{"formula": "SiMe3(NMe2) adsorbed on Si(100)-(2×1), with one F on each dimer atom", "case": "non-dissociative adsorption, θ = 0.85 nm⁻²", "xc": "HSE06-D3//r2SCAN+rVV10", "remark": "not checked against measurements", "ΔE_ads (negative means binding) [eV]": -0.55}
{"formula": "unsupported 8-cation-layer HfO2 (-101) slab cleaved from the monoclinic P21/c phase", "case": "each surface carrying 1 added H2O per 35 Å²", "xc": "r2SCAN+rVV10", "remark": "not checked against measurements", "surface stress along the 5.18 Å cell edge (tensile positive) [N/m]": 0.35, "surface stress τ transverse to the 5.18 Å unit-cell edge (τ > 0 tensile) [N/m]": 2.21, "absolute value of the shear surface stress τxy with x parallel to the 5.18 Å lattice vector [N/m]": 0.01}
{"formula": "(101) surface of α-cristobalite SiO2 with a single-silanol density of 4.9 nm⁻²", "case": "O atom (in C10H11HfO; bonded to H and Hf; accepting an H bond from O, donating an H bond to O) of the adsorbed product of the step O-Hf(C5H5)2Cl* + H2O → O-Hf(C5H5)2(OH)* + HCl (earlier: HfCp2Cl2 binds at O-H and loses Cl as HCl), adsorbate coverage of 0.61 per nm²", "xc": "r2SCAN+rVV10", "remark": "the product may have lower forms", "r(O-H) [angstrom]": 0.97, "r(O-Hf) [angstrom]": 2.00, "acceptor···H separation in the H bond accepted from O–H [angstrom]": 1.74, "H···O distance as donor D in D–H···O [angstrom]": 2.17, "vertical distance above the highest heavy atom of the adsorbate-free surface [angstrom]": 1.5}
{"formula": "YCoSi2", "sg": "Cmcm", "case": "r2SCAN structure, axes c < a < b", "xc": "r2SCAN + Boltzmann transport with a constant relaxation time", "remark": "this method missed its lab check on Hall coefficients for a constant mean free path; so anisotropic that a polycrystal's value can lie far from the mean", "ordinary RH (B ∥ a, B → 0, 295 K) [×10⁻¹⁰ m³/C]": 2.43, "low-field Hall coefficient R0 for H ∥ b at T = 295 K [×10⁻¹⁰ m³/C]": 0.629, "ordinary part of the weak-field Hall coefficient at 295 K for H//c (RH < 0 if electron-like) [×10⁻¹⁰ m³/C]": 1.41, "295 K ordinary Hall coeff. (low field, avg. over directions, − for electrons, + for holes) [×10⁻¹⁰ m³/C]": 1.49}